Computed values

An O atom (bonded to 1 In, 1 Ga and 2 Zn; 3.52 Å from the defect) at interstitial H (charge -1; as a hydroxyl; nearest metals Ga at 2.4 Å, In at 2.6 Å, Ga at 2.7 Å, Zn at 2.8 Å and In at 3.3 Å) in a-InGaZnO₄ was studied in HSE06 on r2SCAN geometries (remark: such values missed their lab check; a learned potential made the glass; it may ionize in a larger cell; metals trap two of the electrons, and in HSE06 such forms are almost never as stable as charge +1), where its C_Q(¹⁷O) equals -2.14 MHz.